{"formula": "Mg8PdAu2 intermetallic", "sg": "Immm", "case": "(001)-oriented surface, 18.7 Å thick film", "xc": "DFT (r2SCAN)", "surface energy [J/m2]": 0.98}
{"formula": "Mn6CoPt", "sg": "P4/mmm", "case": "neutral Pt-on-Co antisite, 32-atom cell", "xc": "BEEF-vdW", "remark": "doubtful: the cells may be in different spin or electronic states, so their differences needn't come from the stated change", "near-Fermi-level density of states (DOS, window half-width ≈ 0.4 eV) [states/eV per atom]": 0.795, "spin polarization near EF [%]": -11.94, "net spin magnetic moment per cell [μ_B]": 9.237, "largest atomic spin magnetic moment [μ_B]": 2.657}
{"formula": "platinum sulfide PtS2", "sg": "Fd-3m", "case": "neutral vacancy on the Pt sublattice (V(Pt)), 24-atom simulation cell, S-rich chemical potentials", "xc": "DFT (PBEsol)", "remark": "doubtful: the cell, or its vacuum, may be too small for this result", "formation enthalpy [eV]": 2.67}
{"formula": "AgCN4H4", "sg": "P-1", "case": "neutral H interstitial, 40-atom cell", "xc": "rVV10", "net spin magnetic moment per cell [μ_B]": 1}
{"formula": "Nb3WC4", "sg": "R-3m", "case": "(11-20) surface, 6.3 Å film", "xc": "r²SCAN+SOC", "electron work function [eV]": 4.06}
{"formula": "TaNb2Mo3 intermetallic", "sg": "Cmm2", "xc": "DFT (PBEsol)", "incompressibility [GPa]": 232}
{"formula": "BaAl2Se2Te2", "sg": "Cccm", "xc": "hybrid DFT (HSE06)", "average volume per atom [Å3/atom]": 32.9}
{"formula": "Sc2NbB6", "sg": "P6/mmm", "xc": "DFT (r2SCAN)", "near-Fermi-level density of states (DOS, window half-width ≈ 0.4 eV) [states/eV per atom]": 0.178}
{"formula": "V4CP2N", "sg": "P-3m1", "case": "O substituting for N, 1 in 4", "xc": "TM", "near-Fermi-level density of states (DOS, window half-width ≈ 0.4 eV) [states/eV per atom]": 0.621}
{"formula": "scandium ruthenium germanide ScRu2Ge2", "sg": "I4/mmm", "case": "neutral vacancy on the Ru sublattice (V(Ru)), 25 atoms per supercell", "xc": "BEEF-vdW", "near-Fermi-level density of states (DOS, window half-width ≈ 0.4 eV) [states/eV per atom]": 0.625}
{"formula": "Ta5Rh4Pt intermetallic", "sg": "P4/mmm", "case": "(101)-oriented surface, 11.2 Å thick film", "xc": "HISS", "near-Fermi-level density of states (DOS, window half-width ≈ 0.2 eV) [states/eV per atom]": 0.539}
{"formula": "yttrium silver aluminum germanide Y3AgAl3Ge2", "sg": "P-62m", "xc": "DFT (r2SCAN)", "near-Fermi-level density of states (DOS, window half-width ≈ 0.2 eV) [states/eV per atom]": 0.413}
{"formula": "strontium rhodium arsenide SrRh6As4", "sg": "P-6m2", "case": "neutral C at an interstitial site (C(i)), 33-atom supercell, referenced to the pure elements", "xc": "DFT (PBEsol)", "formation enthalpy [eV]": 3.47}
{"formula": "hafnium palladium silicide HfPd2Si2", "sg": "I4/mmm", "case": "(100)-oriented surface, 5.8 Å thick film", "xc": "DFT (PBEsol)", "near-Fermi-level density of states (DOS, window half-width ≈ 0.2 eV) [states/eV per atom]": 0.662}
{"formula": "In2Ga2STe5", "sg": "Cm", "xc": "PET-OMat-S (machine-learned potential)", "average volume per atom [Å3/atom]": 34.1}
{"formula": "VSi2O6", "sg": "C2/c", "xc": "DFT (PBEsol)", "near-Fermi-level density of states (DOS, window half-width ≈ 0.4 eV) [states/eV per atom]": 0.357, "spin polarization near EF [%]": 99.30, "Voigt–Reuss–Hill shear modulus [GPa]": 60.48, "E_Hill [GPa]": 153.8, "largest atomic spin magnetic moment [μ_B]": 0.836, "Voigt-Reuss-Hill Poisson ratio ν_VRH": 0.272}